At the GW (G₀W₀@r²SCAN) level, PSI [P3m1] shows a calculated electronic band gap of 1.70 eV.

At the vdW-DF-cx level, LaIrH6 [R-3m] (under biaxial strain of +2.4% in the (11-20) plane) shows a calculated electronic band gap of 2.24 eV.

At the GW (G₀W₀@HSE06) level, Mg2Be2SSe3 [P3m1] shows a calculated electronic band gap of 4.84 eV.

According to sX-LDA, Mg2ScPd3 [P4/mmm] (+1.5% [110] uniaxial strain) has a calculated electronic band gap of 0.00 eV.

According to DFT-HSE06, MgZrSe2 [P63/mmc] has a calculated electronic band gap of 0.69 eV.

At the DD-r²SCANH level, Y3O4Br [P4/mmm] shows a calculated electronic band gap of 3.94 eV.

According to vdW-DF2, Mg3SnO [Pm-3m] (in the unit cell of Mg3GeO) has a calculated electronic band gap of 0.00 eV.

At the DFT-HSE06 level, Pb2TeI2 [R-3m] shows a calculated electronic band gap of 2.01 eV.

At the DFT-PBEsol level, Nb2Hf2GeSi [P4mm] shows a calculated electronic band gap of 0.00 eV.

At the LAK level, MnS [I-4m2] shows a calculated electronic band gap of 2.59 eV.

At the r²SCAN+SOC level, In4N3P [P3m1] shows a calculated electronic band gap of 0.00 eV.

According to HSE06+D3(BJ), NS2 [Im-3] has a calculated electronic band gap of 0.82 eV.